Simulation summary

[r²SCAN] amorphous InGaZnO4 (cooled at 270 K/ps), O atom (bonded to 2 Ga and 1 Zn; 3.64 Å from the defect) at an O vacancy (charge +2; the missing O was bonded to 1 In and 2 Zn; nearest metals Zn at 2.6 Å, Zn at 2.7 Å, In at 3.1 Å, Zn at 3.5 Å and Ga at 3.6 Å) (remark: such values missed their lab check; a learned potential made the glass; includes a lasting rearrangement of the glass): quadrupole coupling C_Q of ¹⁷O = 4.20 MHz, field-gradient asymmetry η = 0.36
[r2SCAN+rVV10//rev-vdW-DF2] CH3NH2* → CH3NH* + H* on W(110) (remark: not checked against measurements): reaction energy (each species adsorbed separately) = -0.96 eV
[ωB97M-V//r2SCAN+rVV10] H-passivated Si(110), reaction Si2H6(g) + H* → SiH3* + SiH4(g) (exchange with a surface group; the molecule's Si atom gives one of its own H atoms to the leaving group, and takes the surface's) at a surface Si atom, 1.25 nm² cell (remark: not checked against measurements): adsorption energy before reaction (negative if bound) = -0.28 eV, reaction energy (from the separated reactants to the separated products) = -0.25 eV, reaction energy (from the separated reactants to the adsorbed products, before desorption) = -0.45 eV, desorption energy of the gaseous product = 0.20 eV
[ωB97M-V//ωB97X-D3(BJ)] the gas-phase abstraction AlH(CH3)2 + OH → AlH(CH2)(CH3) + H2O: Eckart tunneling factor at the highest transition state (100 °C) = 1, Eckart tunneling factor at the highest transition state (200 °C) = 1, Eckart tunneling factor at the highest transition state (300 °C) = 1, Eckart tunneling factor at the highest transition state (400 °C) = 1
[ωB97M-V//ωB97X-D3(BJ)] the gas-phase dissociation Sn(SH)4⁺ → Sn(SH)3 + SH⁺ (remark: not checked against measurements): dissociation energy at 0 K = 4.25 eV
[HSE] SiO2 on Si0.75Ge0.25(001) strained to the silicon lattice, Si dangling bond (backed by two Si and one Ge, a model of the Pb1 centre) near the interface, 1.0 Å into the Si0.75Ge0.25 from interface 1, total charge +1, reaction: Si-H + H in a bond of the channel → bare Si + H2 (remark: one path at one site in one model; the H2 is bound to the site; the reactants have a lower arrangement; this method missed its lab check): forward barrier = 0.68 eV, reaction energy (final less initial state) = 0.18 eV
[rev-vdW-DF2] an adlayer of RuCp on Ru(10-15), 1.69 nm² cell: work function (0.6 per nm²) = 4.44 eV, mean Bader charge per adsorbate (0.6 per nm²) = 0.10 e, work function (1.2 per nm²) = 4.17 eV, mean Bader charge per adsorbate (1.2 per nm²) = 0.04 e, work function (1.8 per nm²) = 3.97 eV, mean Bader charge per adsorbate (1.8 per nm²) = 0.02 e
[r²SCAN] amorphous In-Zn mixed oxide with a molar In-to-Zn ratio of 1:2, O atom (of a hydroxyl; neighbours Zn at 2.04 Å (which has 4 O), Zn at 2.06 Å (3 O), Zn at 2.10 Å (5 O); H at 0.970 Å; 0.97 Å from the defect) at interstitial H (charge -1; as a hydroxyl; nearest metals Zn at 2.5 Å, Zn at 2.5 Å, Zn at 2.6 Å, Zn at 2.6 Å and In at 2.7 Å) (remark: such values missed their lab check; a learned potential made the glass; it may ionize in a larger cell; metals trap two of the electrons, and in HSE06 such forms are almost never as stable as charge +1): quadrupole coupling C_Q of ¹⁷O = -6.58 MHz, field-gradient asymmetry η = 0.26
[PBEsol ΔSCF on HSE06 geometries] non-crystalline HfO2 layer over a non-crystalline In2O3 underlayer, O atom (bonded to 4 Hf at 2.13 to 2.28 Å; 4.8 Å into the amorphous HfO2 from the interface) in a stack (remark: atoms' shifts narrowly missed their lab check; one small model of the interface; includes this model's interface dipole): core-level O 1s binding-energy shift (relative to the mean line inside the amorphous In2O3) = 0.03 eV, initial-state part of the O 1s shift (relative to the mean line inside the amorphous In2O3) = -0.44 eV, final-state (screening) part of the O 1s shift (relative to the mean line inside the amorphous In2O3) = 0.47 eV
[rev-vdW-DF2//r2SCAN+rVV10] clean (100) facet of Cu, reaction HfCl4 → HfCl3* + Cl* at a full inhibitor layer of aniline (bound by aniline → C6H6N* + ½ H2; 3.9 per nm²), less one molecule per cell,, 1.01 nm² cell (remark: not checked against measurements): transition-state energy (relative to the separated reactants) = -0.92 eV, activation barrier (from the adsorbed state) = 0.59 eV, shift of the transition-state energy by the inhibitor (inhibited less uninhibited surface, each at its best site) = -0.12 eV, reaction energy (from the separated reactants to the adsorbed products) = -1.01 eV
[r2SCAN-D4/SMD//B3LYP-D4] the aqueous reaction H2O + H12N4O2Si4 (SMILES O[Si]1(O)N[SiH2]N[SiH2]N[SiH2]N1) → Si(OH)3(NHSiH2NHSiH2NHSiH2NH2), undissociated molecules at 1 mol/L in pure water, no explicit solvent (remark: checked against only a few measurements): Gibbs energy of reaction at 25 °C = -24.1 kJ/mol
[transition-state theory on rev-vdW-DF2//r2SCAN+rVV10] Si(001)-(2×1):H surface with SB steps of the rebonded type, bare only at the reaction site, reaction SiH2Cl2(g) → SiH2Cl* + Cl* (dissociative adsorption) at two neighbouring rebonded atoms at a step's foot (bare Ge and bare Ge), 4.73 nm² cell (remark: r2SCAN+rVV10 missed its lab check on barriers): log10 of the rate of crossing the barrier in s⁻¹ (from the gas at 1 Torr, per free site, 400 °C) = 3.5, log10 of the rate of crossing the barrier in s⁻¹ (from the gas at 1 Torr, per free site, 600 °C) = 3.1, log10 of the rate of crossing the barrier in s⁻¹ (from the gas at 1 Torr, per free site, 800 °C) = 2.9, log10 of the rate of crossing the barrier in s⁻¹ (from the gas at 1 Torr, per free site, 1000 °C) = 2.7, log10 of the rate constant of crossing the barrier in s⁻¹ (from the adsorbed state, 400 °C) = 10.1, log10 of the rate constant of crossing the barrier in s⁻¹ (from the adsorbed state, 600 °C) = 10.5
[G0W0 from r2SCAN + r2SCAN relaxation energies] LiNbO3-type LiTaO3, Ni interstitial (remark: a lower state may be missing; less sure for a partly filled d or f shell; a charge may not be stable; the host's gap is unsure; a doubtful quasiparticle; not converged with the cell's size; not checked against measurements): transition level above valence band (+4/+3) = 1.80 eV
[HSE06 on r2SCAN geometries] Ga2O3 with an amorphous structure, 108 O atoms, defect-free, quenched sample 3 (remark: such values missed their lab check; a learned potential made the glass): mean size of the quadrupole coupling C_Q of ¹⁷O (over all) = 5.19 MHz, mean size of the quadrupole coupling C_Q of ¹⁷O (over the 96 bonded to 3 metals) = 5.40 MHz, mean size of the quadrupole coupling C_Q of ¹⁷O (over the 11 bonded to 4 metals) = 3.33 MHz
[ωB97M-V/SMD//B3LYP-D4] the aqueous cleavage of the In-N bond of In(OH)2(H2O)-NH2 (a cluster model of InN) by H3PO4, 3 further explicit waters, etchant at 1 mol/L, a path on which the metal first binds the new group (remark: this method missed its lab check; includes the metal's uptake of water; the metal may hold too few waters): Gibbs energy of the reactant complex relative to the separated reactants (25 °C) = -37.9 kJ/mol, Gibbs energy of the first transition state relative to the separated reactants (In-O forms, 25 °C) = -31.2 kJ/mol, Gibbs energy of the intermediate relative to the separated reactants (with the bond whole and a new group other than water on the metal, 25 °C) = -76.9 kJ/mol, Gibbs energy of the second transition state relative to the separated reactants (In-N breaks, 25 °C) = -14.1 kJ/mol, Gibbs energy of the product complex relative to the separated reactants (25 °C) = -49.4 kJ/mol
[DD-r2SCAN] α-quartz SiO2 (P3221, trigonal), Sb incorporated on the Si sublattice, net spin 1 μB at charge 0 and 0 μB at charge -1, in a metastable form at charge 0 (remark: such values missed their lab check): emission width at 0 K (electron capture at charge 0) = 0.64 eV, emission width at 0 K (hole capture at charge -1) = 0.61 eV
[HSE06-D3(BJ)//r2SCAN+rVV10] amorphous Si3N4 with 4.3 NH2 and 4.3 NH per 100 Å² of surface, reaction N-H* + Mo(MeCp)(CO)2(NO) → N-Mo(CO)2(NO)* + MeCpH (Mo(MeCp)(CO)2(NO) = dicarbonyl(methylcyclopentadienyl)(nitrosyl)molybdenum), 1.16 nm² cell (remark: r2SCAN+rVV10 missed its lab check on barriers; its edge-sharing tetrahedra may be unusually reactive; one patch of a glass that a learned potential made; the slab has a lower form): activation barrier (from the adsorbed state) = 1.48 eV, transition-state energy (relative to the separated reactants) = 0.48 eV
[optB88-vdW//rev-vdW-DF2] H2O* + Cl* → HCl* + OH* on Mo(110) (remark: not checked against measurements): reaction energy (each species adsorbed separately) = 1.01 eV
[HSE] monoclinic HfO2 (P21/c, monoclinic), Ir incorporated on the Hf sublattice, in its lowest form at each charge (remark: the supercell may bias an open shell's anisotropy; not checked against measurements): change in formation energy at a hydrostatic volume change of -1.5% (charge 0) = -27 meV, change in formation energy at a hydrostatic volume change of +1.5% (charge 0) = 33 meV, change in formation energy at -2% biaxial strain in the (001) plane (charge 0) = -224 meV, change in formation energy at +2% biaxial strain in the (001) plane (charge 0) = 156 meV, change in formation energy at -1% strain under uniaxial stress along [100] (charge 0) = 2 meV, change in formation energy at +1% strain under uniaxial stress along [100] (charge 0) = 1 meV
[r²SCAN] non-crystalline In–Ga–Zn oxide with [In]:[Ga]:[Zn] = 2:2:1, O atom (bonded to 3 Ga; 3.27 Å from the defect) at interstitial H (charge +1; as a hydroxyl; nearest metals Ga at 2.4 Å, Zn at 2.6 Å, In at 2.7 Å, Ga at 2.8 Å and In at 2.9 Å) (remark: such values missed their lab check; a learned potential made the glass): quadrupole coupling C_Q of ¹⁷O = 4.80 MHz, field-gradient asymmetry η = 0.86
[transition-state theory with Eckart tunneling on PW6B95-D3(BJ)//ωB97X-D3(BJ)] gas-phase abstraction reaction of SiCl(CH3)3 with SiH3 to give Si(CH3)3 and SiH3Cl: log10 of the rate constant in cm³ molecule⁻¹ s⁻¹ (100 °C, high-pressure limit) = -25.0, log10 of the rate constant in cm³ molecule⁻¹ s⁻¹ (200 °C, high-pressure limit) = -22.5, log10 of the rate constant in cm³ molecule⁻¹ s⁻¹ (300 °C, high-pressure limit) = -20.9, log10 of the rate constant in cm³ molecule⁻¹ s⁻¹ (400 °C, high-pressure limit) = -19.7
[RPBE//r2SCAN+rVV10] fluorinated rutile GeO2(110), with 5.6 terminal F and 5.6 bridging F per nm², etch step *GeF2 + HF(g) → *GeF2-F + H (on 1 O) (HF splitting its H-F bond), at a site with one Ge that starts bonded to O at 1.84, O at 1.84, O at 1.86, O at 1.86, F at 1.92 and F at 1.92 Å, 1.07 nm² cell (remark: not checked against measurements; other bonds change too; sensitive to the slab's thickness): activation barrier (from the adsorbed state) = 2.47 eV, transition-state energy (relative to the separated reactants) = 2.46 eV
[rev-vdW-DF2] W(CO)6 on clean RuAl(110), coverage 1.00 per nm², intact (remark: at best metastable, as a reacted form is lower in r2SCAN+rVV10): shortest bond from adsorbate C to surface Ru = 1.96 Å
[rev-vdW-DF2] PF3/MoSi2(112) adsorption system (tetragonal phase, Si-terminated, 15.7 Si/nm² preadsorbed), 1.65 nm² cell (remark: the search may have missed a lower arrangement of the layer; the layer is metastable): net Bader charge on the adsorbate = -1.02 e, work function change on adsorption = 0.17 eV, highest harmonic wavenumber of the adsorbate = 816 cm-1
[r²SCAN] IrO2 (P42/mnm, tetragonal), Al incorporated on the O sublattice: Bader charge of Al = 2.39 e, magnetic moment of Al = 0.0 μB, relaxation volume = 7.7 Å³, shortest Al-O distance = 1.81 Å
[CCSD(T)//PBE0-D3(BJ)] gas-phase reaction [InCl2(NEt2)]2 → 2 InCl2(NEt2) (remark: not checked against measurements): dissociation enthalpy at 298 K = 264.3 kJ/mol
[HSE06 on r2SCAN geometries] amorphous In-Ga mixed oxide with a molar In-to-Ga ratio of 3:1, O atom (bonded to 1 In and 2 Ga; 2.72 Å from the defect) at interstitial H (charge -1; as H on metal; nearest metals Ga at 1.5 Å, In at 2.3 Å, In at 2.5 Å, In at 3.3 Å and Ga at 3.4 Å) (remark: such values missed their lab check; a learned potential made the glass; usually not the lowest form at this charge; includes a lasting rearrangement of the glass): quadrupole coupling C_Q of ¹⁷O = 5.54 MHz
[rev-vdW-DF2] CH3CH2CH2CH3 on Co/Si-terminated CoSi(100): zero-point energy change on adsorption = -0.02 eV, net Bader charge on the adsorbate = 0.00 e, work function change on adsorption (one adsorbate per 1.17 nm²) = -0.37 eV, highest harmonic wavenumber of the adsorbate = 3006 cm-1
[RPBE//rev-vdW-DF2] Ta2O5 (C2/m, monoclinic) (remark: not checked against measurements; has imaginary modes): formation energy = -2.68 eV/atom [lab value: Ta2O5 (phase not stated): formation enthalpy -2090 kJ/mol, or -3.094 eV/atom (298 K)]
[HSE06 on r2SCAN geometries] amorphous In-Ga-Zn oxide (In:Ga:Zn = 1:3:6), O atom (bonded to 2 Ga and 1 Zn; 3.85 Å from the defect) at an O vacancy (charge 0; the missing O was bonded to 1 Ga and 3 Zn; nearest metals Zn at 1.5 Å, Ga at 1.5 Å, Zn at 2.0 Å, Zn at 2.3 Å and Zn at 3.4 Å) (remark: such values missed their lab check; a learned potential made the glass): quadrupole coupling C_Q of ¹⁷O = 5.10 MHz
[DD-RSH-CAM] AlSb, Te incorporated on the Sb sublattice: distance from the Te atom to its nearest neighbour, Al (charge -1) = 2.69 Å, displacement of the Te atom from the lattice site (charge -1) = 0.25 Å
[HISS + one-dimensional multiphonon theory with HSE06 coupling] GaN, Sb incorporated on the Ga sublattice, net spin 0 μB at charge +2 and 1 μB at charge +1 (remark: from an extrapolated curve; near or past the s-wave limit, so it only shows fast capture; such values missed their lab check badly, and real capture can be far faster): direct multiphonon capture cross-section at 300 K (electron capture at charge +2) = 1.3e-11 cm²